a-InGaZnO4 (cooling rate 3 K/ps), O atom (bonded to 1 In and 3 Ga; 2.48 Å from the defect) at interstitial H (charge -1; as a hydroxyl; nearest metals Zn at 2.5 Å, Ga at 2.7 Å, Ga at 2.8 Å, Zn at 2.8 Å and In at 2.9 Å) by LAK on r2SCAN geometries (remark: such values missed their lab check; a learned potential made the glass; metals trap two of the electrons, and in HSE06 such forms are almost never as stable as charge +1) => ¹⁷O quadrupolar coupling constant C_Q -2.84 MHz